iron [Fm-3m]
functional: SCAN
remark: doubtful
net moment: 2.51 μB/atom
experimental value: Fe (α, bcc, Im-3m): saturation moment per atom 2.21 μB

Fe2Ni2O [Cmmm], +1.5% uniaxial strain along [001], other dimensions held
functional: DFT (PBE)
net moment: 1.52 μB/atom

NiI2 [C2/m], -2.4% uniaxial strain along [100]
functional: rVV10
net moment: 0.00 μB/atom

Co-Ag-Cu compound CoAg2Cu [Pmm2]
functional: DFT (PBE)
net moment: 0.40 μB/atom

potassium cobalt hafnium fluoride KCoHf2F11 [C2/m]
functional: DFT (r2SCAN)
net moment: 0.20 μB/atom

Ti-Mo-Ru-Co compound TiMoRuCo [Pmmm], in the unit cell of WMoRuCo
functional: DFT (PBE)
net moment: 0.00 μB/atom

YbReMnSb2 [P3m1], +1.5% uniaxial strain along [0001], other dimensions held
functional: SCAN
remark: doubtful; 4f moments left out
net moment: 0.54 μB/atom

iron monoantimonide [P6_3/mmc]
functional: DFT (r2SCAN)
net moment: 1.15 μB/atom

bismuth ruthenium iron oxide Bi2RuFeO6 [R3], (0001) plane strained biaxially by -0.8%
functional: DFT (PBE)
net moment: 0.39 μB/atom

Li5Cr2Ni5O12 [C2]
functional: DFT (r2SCAN)
net moment: 0.54 μB/atom

iron bismuth oxide FeBiO3 [R3c]
functional: DFT (PBEsol)
remark: not the ground state
net moment: 0.64 μB/atom
experimental value: FeBiO3 (perovskite): saturation moment per atom 0.01 μB (in a saturating field, 5 K, weak ferromagnetism of canted antiferromagnet, epitaxial film, SQUID magnetometry)

Fe-Co compound Fe3Co5 [Pmm2]
functional: DFT (PBE)
net moment: 2.10 μB/atom